Simulation summary

MgVCrO4 [#74] was studied in GGA-PBEsol, where its heat of formation equals -2.38 eV per atom.
In3NPAs [P3m1] was studied in GGA-PBE, where its heat of formation equals 0.05 eV per atom.
Within r²SCAN, HfMo2ReS8 [#156] (remark: doubtful: it includes the strain energy of another functional's geometry) is found to have a heat of formation of -0.91 eV per atom.
RuAl2B6 [#166] was studied in DFT-LDA (remark: doubtful: it includes the strain energy of another functional's geometry), where its heat of formation equals -0.03 eV per atom.
Within SevenNet-l3i5 (machine-learned potential), cubic SnTiO3 [Pm-3m] is found to have a heat of formation of -2.18 eV per atom.
Within DFT-LDA, PbGe2SnTe5 [#156] (remark: doubtful: it includes the strain energy of another functional's geometry) is found to have a heat of formation of -0.13 eV per atom.
YCd2Si2 [#164] was studied in PET-OMat-S (machine-learned potential), where its heat of formation equals -0.18 eV per atom.
ordered In0.5Ga0.5As0.25Sb0.75 [#160] was studied in PBE+D3(BJ), where its heat of formation equals -0.09 eV per atom.